Simulation summary

Zr2ScN3 in Pnma, no. 62 was studied in r2SCAN, where its bulk modulus K equals 249 GPa.
Within r2SCAN, WMgN2 in P-6m2, no. 187 is found to have a bulk modulus K of 274 GPa.
Within r2SCAN, Ta8Ba5Te9 in Cmmm, no. 65 is found to have a bulk modulus K of 40 GPa.
YSrGe in I4/mmm, no. 139 was studied in r2SCAN, where its bulk modulus K equals 43 GPa.